First-principles data

[r2SCAN+rVV10] monoclinic Rb2MnCr2Se6 [C2/m]: number of 4p electrons per rubidium atom in filled states = 6.0, occupied Rb 4p band centre relative to the VBM = -11.67 eV, number of 3d electrons per manganese atom in filled states = 5.3, occupied Mn 3d band centre relative to the VBM = -3.58 eV, number of 3d electrons per chromium atom in filled states = 4.7, occupied Cr 3d band centre relative to the VBM = -2.16 eV
[DFT-r2SCAN] Pt9Cu2Ag [P4/mmm]: number of 5d electrons per platinum atom in filled states = 9.0, platinum 5d band centre (filled states only, Fermi level at zero) = -3.30 eV, number of 3d electrons per copper atom in filled states = 9.7, copper 3d band centre (filled states only, Fermi level at zero) = -2.29 eV, number of 4d electrons per silver atom in filled states = 9.8, silver 4d band centre (filled states only, Fermi level at zero) = -4.54 eV
[DFT-r2SCAN] monoclinic Zr2Mo4C3As3 [C2/c]: number of 4d electrons per zirconium atom in filled states = 3.0, number of 4d electrons per molybdenum atom in filled states = 5.1, molybdenum 4d band centre (filled states only, Fermi level at zero) = -3.50 eV, number of 2p electrons per carbon atom in filled states = 3.2, carbon 2p band centre (filled states only, Fermi level at zero) = -4.74 eV, number of 4s electrons per arsenic atom in filled states = 1.5
[DFT-r2SCAN] trigonal BaTaVO6 [P3]: number of 2p electrons per oxygen atom in filled states = 4.9, occupied O 2p band centre relative to the VBM = -2.01 eV
[r2SCAN+rVV10] monoclinic La2YScTe4 [P2/m]: number of 5d electrons per lanthanum atom in filled states = 2.3, number of 4f electrons per lanthanum atom in filled states = 0.2, lanthanum 4f band centre (filled states only, Fermi level at zero) = -1.92 eV, number of 4d electrons per yttrium atom in filled states = 2.2, number of 3d electrons per scandium atom in filled states = 1.9, scandium 3d band centre (filled states only, Fermi level at zero) = -2.62 eV
[DFT-r2SCAN] TaNb6Sb [Pm-3]: number of 5d electrons per tantalum atom in filled states = 3.8, tantalum 5d band centre (filled states only, Fermi level at zero) = -1.97 eV, number of 4d electrons per niobium atom in filled states = 4.3, niobium 4d band centre (filled states only, Fermi level at zero) = -1.92 eV, number of 5s electrons per antimony atom in filled states = 1.4, antimony 5s band centre (filled states only, Fermi level at zero) = -10.77 eV
[r2SCAN+U+rVV10] trigonal Rb3Cr2SnBr9 [P-3m1]: number of 5p electrons per tin atom in filled states = 1.6, number of 4p electrons per bromine atom in filled states = 5.5, bromine 4p band centre (filled states only, Fermi level at zero) = -3.53 eV
[DFT-r2SCAN] tetragonal Pd5AlSn [P4/mmm]: number of 5p electrons per tin atom in filled states = 2.5, tin 5p band centre (filled states only, Fermi level at zero) = -3.11 eV
[DFT-r2SCAN] cubic Ac(BH4)3 [Fm-3c]: number of 1s electrons per hydrogen atom in filled states = 0.9, occupied H 1s band centre relative to the VBM = -1.80 eV
[DFT-r2SCAN] hexagonal YIrAs [P-62m]: number of 4p electrons per arsenic atom in filled states = 3.6, arsenic 4p band centre (filled states only, Fermi level at zero) = -4.58 eV
[DFT-r2SCAN] rhombohedral Sc2(SO4)3 [R-3c]: number of 3d electrons per scandium atom in filled states = 1.1, occupied Sc 3d band centre relative to the VBM = -4.03 eV, number of 3p electrons per sulfur atom in filled states = 1.2, occupied S 3p band centre relative to the VBM = -6.28 eV, number of 2p electrons per oxygen atom in filled states = 4.9, occupied O 2p band centre relative to the VBM = -2.92 eV
[DFT-r2SCAN] CrNiPd4 [C2/m]: number of 3d electrons per chromium atom in filled states = 4.8, chromium 3d band centre (filled states only, Fermi level at zero) = -1.90 eV, number of 3d electrons per nickel atom in filled states = 8.7, nickel 3d band centre (filled states only, Fermi level at zero) = -1.87 eV, number of 4d electrons per palladium atom in filled states = 9.3, palladium 4d band centre (filled states only, Fermi level at zero) = -2.91 eV
[r2SCAN+rVV10] orthorhombic C10H10BCl2F4Mo [Pmmn]: number of 1s electrons per hydrogen atom in filled states = 0.6, occupied H 1s band centre relative to the VBM = -6.56 eV, number of 3p electrons per chlorine atom in filled states = 5.4, occupied Cl 3p band centre relative to the VBM = -2.22 eV, number of 2p electrons per fluorine atom in filled states = 5.6, occupied F 2p band centre relative to the VBM = -4.13 eV
[DFT-r2SCAN] AgMoTeO6 [P-31c]: number of 5p electrons per tellurium atom in filled states = 1.2, occupied Te 5p band centre relative to the VBM = -7.37 eV, number of 2p electrons per oxygen atom in filled states = 4.9, occupied O 2p band centre relative to the VBM = -4.60 eV
[DFT-r2SCAN] hexagonal Cu10Ge3 [P63]: number of 3d electrons per copper atom in filled states = 9.8, copper 3d band centre (filled states only, Fermi level at zero) = -3.47 eV, number of 4s electrons per germanium atom in filled states = 1.5, germanium 4s band centre (filled states only, Fermi level at zero) = -9.56 eV, number of 4p electrons per germanium atom in filled states = 3.6, germanium 4p band centre (filled states only, Fermi level at zero) = -4.37 eV
[DFT-r2SCAN] trigonal KRuIrO6 [P312]: number of 3p electrons per potassium atom in filled states = 6.0, occupied K 3p band centre relative to the VBM = -11.96 eV, number of 4d electrons per ruthenium atom in filled states = 5.6, occupied Ru 4d band centre relative to the VBM = -4.51 eV, number of 5d electrons per iridium atom in filled states = 6.1, occupied Ir 5d band centre relative to the VBM = -5.12 eV
[r2SCAN+rVV10] orthorhombic BaCaCdBi2 [Cmc21]: number of 6p electrons per bismuth atom in filled states = 4.8, occupied Bi 6p band centre relative to the VBM = -1.93 eV
[DFT-r2SCAN] orthorhombic Fe5B2 [Cmmm]: number of 3d electrons per iron atom in filled states = 6.7, iron 3d band centre (filled states only, Fermi level at zero) = -2.78 eV, number of 2p electrons per boron atom in filled states = 2.8, boron 2p band centre (filled states only, Fermi level at zero) = -5.68 eV
[r2SCAN+U] trigonal Rb3Ag2FeF9 [P-3m1]: number of 4p electrons per rubidium atom in filled states = 6.0, rubidium 4p band centre (filled states only, Fermi level at zero) = -9.79 eV, number of 4d electrons per silver atom in filled states = 9.6, silver 4d band centre (filled states only, Fermi level at zero) = -2.36 eV, number of 3d electrons per iron atom in filled states = 5.5, iron 3d band centre (filled states only, Fermi level at zero) = -7.22 eV
[DFT-r2SCAN] Ca2NiIrSn2 [Ibam]: number of 3d electrons per nickel atom in filled states = 9.0, nickel 3d band centre (filled states only, Fermi level at zero) = -1.85 eV, number of 5d electrons per iridium atom in filled states = 8.3, iridium 5d band centre (filled states only, Fermi level at zero) = -2.77 eV, number of 5s electrons per tin atom in filled states = 1.6, tin 5s band centre (filled states only, Fermi level at zero) = -7.86 eV
[DFT-r2SCAN] monoclinic La3InGa3 [C2/m]: number of 5d electrons per lanthanum atom in filled states = 2.1, lanthanum 5d band centre (filled states only, Fermi level at zero) = -1.52 eV, number of 4f electrons per lanthanum atom in filled states = 0.1, lanthanum 4f band centre (filled states only, Fermi level at zero) = -1.09 eV, number of 5s electrons per indium atom in filled states = 1.0, indium 5s band centre (filled states only, Fermi level at zero) = -5.91 eV
[r2SCAN+U] trigonal NiSnTeO6 [P-31c]: number of 5s electrons per tellurium atom in filled states = 0.7, occupied Te 5s band centre relative to the VBM = -10.04 eV, number of 5p electrons per tellurium atom in filled states = 1.2, occupied Te 5p band centre relative to the VBM = -5.96 eV, number of 2p electrons per oxygen atom in filled states = 5.1, occupied O 2p band centre relative to the VBM = -3.01 eV
[DFT-r2SCAN] orthorhombic Y2Ga3Si [Pmm2]: number of 4d electrons per yttrium atom in filled states = 2.1, yttrium 4d band centre (filled states only, Fermi level at zero) = -2.30 eV, number of 4s electrons per gallium atom in filled states = 0.9, gallium 4s band centre (filled states only, Fermi level at zero) = -7.78 eV, number of 4p electrons per gallium atom in filled states = 2.4, gallium 4p band centre (filled states only, Fermi level at zero) = -3.38 eV
[DFT-r2SCAN] hexagonal V4AuGeC2 [P-6m2]: number of 4p electrons per germanium atom in filled states = 2.9, germanium 4p band centre (filled states only, Fermi level at zero) = -4.03 eV, number of 2p electrons per carbon atom in filled states = 3.3, carbon 2p band centre (filled states only, Fermi level at zero) = -4.75 eV